Calculated properties

1. bare RuAl(110), C atom (bonded to 3 H and C; one of 3 alike) of intact adsorbed AlEt3, coverage 1.00 per nm²: PBEsol ΔSCF on r2SCAN+rVV10 geometries (remark: its lab check passed, but had no case like this) binding energy E$_b$ of the carbon 1s level with respect to the Fermi energy after calibration to one experimental line 284.12 eV
2. a-MoO$_3$ with 4.1 OH/nm² (Mo native oxide model), reaction Ru(EtCp)(NC4H4) → RuC11H13N(H)* (in which the surface's O-H bond parts, with what it took from the surface in brackets; Ru(EtCp)(NC4H4) = (ethylcyclopentadienyl)(pyrrolyl)ruthenium), 10 Pa gas pressure, 1.46 nm² cell: transition-state theory on rev-vdW-DF2//r2SCAN+rVV10 (remark: this method missed its lab check on sticking probabilities; a higher saddle may lie on the way; no saddle was found; one patch of a glass that a learned potential made) log10 of the forward rate per site in s⁻¹ at 250 °C, ignoring the reverse reaction 4.2
3. isolated Ge⁰–Pd⁰ atom pair, lowest state found, E(AB) − E(A) − E(B): scalar-relativistic LDA (remark: not checked against measurements) pair potential V(r) at r = 1.3 Å 34.92 eV, pair potential V(r) at r = 1.4 Å 19.68 eV, pair potential V(r) at r = 1.5 Å 10.12 eV, pair potential V(r) at r = 1.6 Å 4.127 eV, pair potential V(r) at r = 1.8 Å -1.852 eV, pair potential V(r) at r = 2 Å -3.831 eV
4. near-interface W_Ga plus H in an a-HfO$_2$/a-InGa$_3$Zn$_2$O$_8$ stack, depth in a-InGa$_3$Zn$_2$O$_8$ = 1.5 Å, relative to interface 1: HSE06 (remark: one site in one model; this method missed its lab check) Fermi contact coupling of 183W at the atom carrying the most spin, charge state +3 -155.1 MHz
5. corundum (Al$_2$O$_3$), point defect Fe$_{\mathrm{Al}}$, charge +2, spin 3/2, about C3 symmetry, nucleus: O with 4 Al at 1.84 to 2.00 Å, 3.48 Å from the atom with the most spin, mean of 3 alike: r2SCAN on HSE06 geometries (remark: in a test radical the isotropic part was over 25% off the all-electron value) isotropic part of the ¹⁷O hyperfine tensor -1.01 MHz, ¹⁷O anisotropic hfi parameter (A∥ − a)/2 -0.93 MHz
6. W in Im-3m, free-standing 0.67 nm thick (110) film, 3 atomic layers, with 7 Cl atoms/nm² adsorbed in an ordered layer on the top face, 300 K, current along [1-1-1]: PBEsol on rescaled r2SCAN geometries (remark: not checked against measurements; the adsorbed atoms are so close that they probably repel and overlap) G$_{ball}$/W 9.30 G₀/nm, ballistic conductance normalised to cross-sectional area 1.08 ×10¹⁵ S/m², Sharvin conductance per unit area relative to the bulk value 1.13, σ/σ$_{bulk}$ (same constant τ) 0.673, ballistic conductance normalized to the clean-film value in the same crystallographic direction 0.724
7. gas-phase reaction Pt(PF3)4 → Pt(PF3)3 + PF3: a collision-limit estimate on r2SCAN-D4//PBE0-D3(BJ) with Lindemann falloff (remark: not checked against measurements) log10 of the upper limit to the rate constant in s⁻¹ at 300 °C in 100 Pa of N$_2$ 6.5
8. Os in P6$_3$/mmc, No. 194, freestanding [2$\bar{1}$$\bar{1}$0]-oriented nanowire, 1.53 nm in diameter,, 36-atom repeat unit: PBEsol on rescaled r2SCAN geometries (remark: not checked against measurements) E − E$_{bulk}$ per atom at 0 K 0.903 eV per atom, excess energy per unit nominal surface area at 0 K 3.97 J m⁻²
9. polar orthorhombic (Pca21) ZrO$_2$ with Be on 3.12% of the cation sites and compensating vacancies on 1.56% of the O sites, (001) thin film under 0% epitaxial strain, equal biaxial, one Zr$_{31}$BeO$_{63}$ SQS supercell, single-domain, Cartesian 1 along the longest lattice vector of the polar cell, 3 along +P with fluorite as the zero of polarization: r²SCAN (remark: not checked against measurements) d$_{33}$,f along the film normal -7.33 pm/V
10. V_O near the a-HfO$_2$/a-InGaZnO$_4$ interface, 0.7 Å into the amorphous HfO2 from interface 2, total charge 0, reaction: the O vacancy + H2 → 2 H on its cations: RPBE + transition-state theory with a kT/h prefactor (remark: one path at one site in one model; a lower spin state wasn't relaxed; not checked against measurements) log10(k$_{reverse}$ [s⁻¹]) at 125 °C, incl. ZPE 5.6, log10(k$_{reverse}$ [s⁻¹]) at 400 °C, incl. ZPE 8.8
11. amorphous HfO2 with 6.7 OH per nm², reaction O-H* + Hf(MeCp)2Me(OMe) → O-Hf(MeCp)2(OMe)* + CH4 (Hf(MeCp)2Me(OMe) = methoxo(methyl)bis(methylcyclopentadienyl)hafnium) at a full inhibitor layer of aniline (bound by aniline + OH* → C6H6N* + H2O; 4.2 per nm²), 1.19 nm² cell, gas at 10 Pa: transition-state theory on rev-vdW-DF2//r2SCAN+rVV10 (remark: not checked against measurements; a surface atom is drawn up, over an unknown barrier; from a constrained structure, not a true saddle; one patch of a glass that a learned potential made; with estimated vibrations) log10 of the first-order rate constant for reaction of the adsorbed species, in s⁻¹, at 250 °C -23.2
12. NH$_2$/NH-terminated amorphous Si$_3$N$_4$ (4.3 NH$_2$/nm², 4.3 NH/nm²), reaction NH2* + ethanedithiol → C2H5S2* + NH3 (ethanedithiol = 1,2-ethanedithiol), 1.16 nm² surface unit cell: ωB97M-V//r2SCAN+rVV10 (remark: not checked against measurements; its edge-sharing tetrahedra may be unusually reactive; one patch of a glass that a learned potential made; the gaseous product is hardly bound there; the slab has a lower form) final-state energy with products adsorbed, relative to reactants at infinite separation 0.12 eV
13. hydroxylated rutile SnO2(110), with 4.7 terminal OH and 4.7 bridging OH per nm², after adsorbing 0.8 HCl per nm², removal of one surface atom as H2O(g), surface unit cell of 1.29 nm²: RPBE//r2SCAN+rVV10 (remark: not checked against measurements; an upper bound; sensitive to the slab's thickness) minimum removal energy over the sites sampled, any ligands coming from the surface 0.32 eV
14. WCl$_5$ on 4H-SiC(0001) terminated by one H atom per surface Si atom, intact molecule, surface coverage 1.02 nm^-2: r2SCAN+rVV10 energy cost of deforming the surface to its adsorbed geometry 0.00 eV, adsorbate strain energy (distortion/interaction analysis) 0.00 eV, interaction energy of the strained adsorbate and surface in the distortion/interaction analysis -0.36 eV, nonlocal dispersion component of E$_{ads}$ -0.30 eV, zero-point energy change upon adsorption (ΔZPE) 0.01 eV, highest-frequency harmonic mode of the adsorbate 421 cm⁻¹
15. Me-amd* + SiCl$_2$* formation from SiCl$_2$N(C(CH$_3$)(NCH$_3$))(CH$_3$)* on (111)-oriented, Si-terminated CoSi$_2$, Me-amd: N,N'-dimethylacetamidinate: optB88-vdW//rev-vdW-DF2 (remark: not checked against measurements) energy change of the surface reaction, each species adsorbed on its own 0.45 eV
16. the Σ11 (77-1)/(-5-57)[1-10] asymmetric tilt grain boundary in fcc Ir: r²SCAN shortest Ir–Ir interatomic distance 2.45 angstrom
17. isolated Kr⁰–Sr⁰ atom pair, lowest electronic state found, head-on collision, vs. center-of-mass energy: scalar-relativistic Hartree-Fock (remark: not checked against measurements) minimum approach distance at an energy of 1 eV 2.781 angstrom, minimum approach distance at an energy of 3 eV 2.343 angstrom, minimum approach distance at an energy of 10 eV 1.941 angstrom, minimum approach distance at an energy of 30 eV 1.585 angstrom, minimum approach distance at an energy of 100 eV 1.202 angstrom, minimum approach distance at an energy of 300 eV 0.895 angstrom
18. CuAu-type In$_{0.5}$Ga$_{0.5}$As, C$_{\mathrm{As}}$–H$_{\mathrm{i}}$ pair, alternating In and Ga (001) planes (real alloy largely random), charge state 0: r²SCAN (remark: such values missed their lab check, which had only other elements; one k-point can split like atoms by about 0.3 eV) defect-induced change in the 2p binding energy of one gallium atom 2.2 Å from the center of the defect (initial-state model, relative to the perfect crystal) -0.47 eV, In 3d ΔBE (initial state, defective minus perfect crystal, 2-atom average at 2.4 Å from the defect center) -0.22 eV, defect-induced change in the 2p binding energy of one gallium atom 2.9 Å from the center of the defect (initial-state model, relative to the perfect crystal) 0.56 eV
19. gas-phase dissociative electron attachment e⁻ + C6H5F → C6H4F⁻ (SMILES Fc1[c]cccc1) + H, parent molecule: fluorobenzene: CCSD(T)//ωB97X-D3(BJ) (remark: not checked against measurements) 0 K thermochemical limit for the reaction 3.16 eV
20. KNi$_2$In$_9$ intermetallic in P6/mmm, No. 191, r2SCAN-relaxed structure: PBEsol + Boltzmann transport with a constant mean free path (remark: not checked against measurements) orbital magnetoresistance with the field perpendicular to the current (three-axis average, field × mean free path = 100 T nm) 3.2 %, orbital magnetoresistance with the field perpendicular to the current (three-axis average, field × mean free path = 1000 T nm) 70 %, orbital Δρ$_∥$/ρ$_0$ averaged over three axes at Bℓ = 100 T·nm 1.3 %, orbital Δρ$_∥$/ρ$_0$ averaged over three axes at Bℓ = 1000 T·nm 21 %
21. wurtzite Al$_{0.67}$Sc$_{0.33}$N alloyed with Lu at 2.08% of the cation sites, fully relaxed, one Al$_{31}$Sc$_{16}$LuN$_{48}$ SQS, uniform switching through the layered hexagonal (P6_3/mmc) structure: HSE06 on r2SCAN+rVV10 geometries (remark: not checked against measurements) polarization reversal barrier 79.7 meV per formula unit
22. the reaction ScCp2Cl* + Al(C2H5)2* → ScCp2* + Al(C2H5)2Cl* on Al/Sc-terminated Al3Sc(111): optB88-vdW//rev-vdW-DF2 (remark: this method puts whole depositions too far uphill) energy change of the surface reaction, each species adsorbed on its own 0.13 eV
23. adsorbate-free Cu(111), surface Cu atom (bonded to 9 Cu, and to N of the adsorbate; 0.1 Å above the adsorbate-free surface's top heavy atom) beside intact adsorbed aniline, adsorption density 1.14 nm⁻²: r2SCAN ΔSCF on r2SCAN+rVV10 geometries (remark: its lab check passed, but had no case like this) binding energy E$_b$ of the copper 2p3/2 level with respect to the Fermi energy after calibration to one experimental line 932.54 eV, copper 2p3/2 core-electron binding energy shift (ΔCEBE) from the same level in the substrate -0.26 eV, initial-state term of ΔE$_B$(Cu 2p3/2) relative to the substrate line -0.25 eV, Cu 2p3/2 final-state shift vs. the substrate line -0.01 eV
24. gaseous ZrCpH2, name: (cyclopentadienyl)dihydridozirconium: binary-encounter-Bethe (BEB) theory on Hartree-Fock orbitals with an ωB97M-V threshold (remark: not checked against measurements; Hartree-Fock's electronic state may differ from DFT's) maximum total electron-impact ionization cross section 16.5 Å², electron energy at the ionization cross section maximum 68 eV
25. W in place of Ti at the 180° domain wall on (100) in tetragonal BaTiO3, with a and b clamped to SrTiO3, charge +2, defect at (0.5, 0.5, 0.5) of the non-polar parent's cell, one defect per 65 Å² of wall, wall moving held flat: r2SCAN on r2SCAN+rVV10 geometries (remark: not checked against measurements; uncorrected for its images' field, which can attract the wall) barrier to the wall stepping through the defect in the more favourable direction 0.260 eV, E$_a$ for the wall step through the defect, harder direction 0.260 eV, overall activation energy for the domain wall to cross the defect, easier direction 0.314 eV, overall DW propagation barrier across the defect site (harder direction) 0.314 eV
26. Mn single atom on suspended monolayer h-BN with a single V_B defect, adatom at its binding site: r2SCAN+rVV10 (remark: this method missed its lab check) distance from the sheet's mid-plane 1.07 angstrom
27. alpha-quartz SiO$_2$, C$_{\mathrm{Si}}$–S$_{\mathrm{O}}$ pair, charge +1, C1 symmetry, local vibrational mode: the highest of 2, mainly a stretch of O-C: PBEsol at r2SCAN's lattice (remark: its lab check passed, but had no case like this) harmonic vibrational wavenumber 1450 cm⁻¹
28. amorphous In-Ga-Zn oxide (In:Ga:Zn = 10:1:1), O atom (bonded to 3 In and 1 Ga; 2.89 Å from the defect) at interstitial H (charge +1; as a hydroxyl; nearest metals In at 2.6 Å, In at 2.7 Å, In at 2.8 Å, Ga at 3.0 Å and In at 3.2 Å): LAK on r2SCAN geometries (remark: such values missed their lab check; a learned potential made the glass) ¹⁷O quadrupole coupling C_Q (eQV_zz/h) -2.23 MHz
29. rock salt ZnO with Mg on 41.7% of the cation sites, stress-free, one quasi-random Zn28Mg20O48 cell: r²SCAN (remark: not checked against measurements) unit-cell parameter a 4.242 angstrom
30. gaseous OsS, name: osmium monosulfide: ωB97M-V without VV10//ωB97X-D3(BJ) permanent dipole moment 3.11 D
31. free-standing (100) film of 6 cation layers cut from body-centred tetragonal (P42/mnm) ZnO, orientation given in the axes of a 5.5 × 5.5 × 3.3 Å cell, both faces clean: PBEsol on r2SCAN+rVV10 geometries (remark: not checked against measurements) γ$_{surf}$ (mean of both faces) 0.7 J m⁻², formation energy E$_f$ with respect to bulk wurtzite (P63mc) 187.2 meV per cation, energy of the crystal that it was cut from relative to the bulk wurtzite (P63mc) phase 61.9 meV per cation, absolute vacuum-level difference between the two surfaces 0.01 eV
32. magnesium-doped Hf$_{0.5}$Zr$_{0.5}$O$_2$, antipolar orthorhombic phase (Pbca), 3.12% of cation sites doped, 1.56% of oxygen sites vacant as compensation, in-plane lattice fixed to the polar phase's (111) plane at -1% biaxial strain, most stable orientation of this phase, one Zr$_{16}$Hf$_{15}$MgO$_{63}$ special quasirandom structure: PBEsol (remark: not checked against measurements) total energy difference with respect to the Pca2_1 ferroelectric film -13.6 meV per formula unit